DFT results

crystal  case  theory  remark  result
antipolar orthorhombic (Pbca) ZrO2 with Al on 6.25% of the cation sites and compensating vacancies on 1.56% of the O sites  clamped to the polar phase's (001) plane at +2% biaxial strain, in its own lowest orientation, one quasi-random Zr30Al2O63 cell  r²SCAN  not checked against measurements  shortest pseudocubic lattice parameter 4.948 Å; intermediate pseudo-cubic cell parameter 5.155 Å; longest cell edge in the pseudocubic setting 5.382 Å
amorphous InGaZnO4 of low density (4.75 g/cm³)  O atom (bonded to 1 In, 1 Ga and 1 Zn; 2.95 Å from the defect) at interstitial H (charge -1; as H on metal; nearest metals In at 1.8 Å, Ga at 2.7 Å, Zn at 2.8 Å, Ga at 3.1 Å and In at 3.3 Å)  r²SCAN  such values missed their lab check; a learned potential made the glass; usually not the lowest form at this charge  ¹⁷O quadrupolar coupling constant C_Q 5.79 MHz; electric field gradient asymmetry parameter 0.48